Calculated properties

Within HSE06 on r2SCAN geometries, a Ga atom (bonded to 6 O; 3.31 Å from the defect) at interstitial H (charge -1; as a hydroxyl; nearest metals Ga at 2.4 Å, Zn at 2.4 Å, In at 2.5 Å, In at 2.8 Å and Ga at 3.3 Å) in amorphous InGaZnO4 (cooled at 3 K/ps) (remark: such values missed their lab check; a learned potential made the glass; it may ionize in a larger cell; metals trap two of the electrons, and in HSE06 such forms are almost never as stable as charge +1; includes a lasting rearrangement of the glass) is found to have a ⁷¹Ga quadrupolar coupling constant C_Q of 10.1 MHz. Zn at the coincidence-site interface formed by Cu(111) and 3C-SiC(-1-1-1) with C termination (solute occupying the most open Cu site, one per 0.72 nm², surface cells matched 13:9, rotated by 13.9°, SiC strained -1.4% and -1.4%) was studied in DFT-r2SCAN (remark: not checked against measurements; an idealized interface, with no sites tried inside the SiC), where its segregation energy ΔE<sub>seg</sub> from a bulk Cu substitutional site (negative if bound) equals -0.02 eV.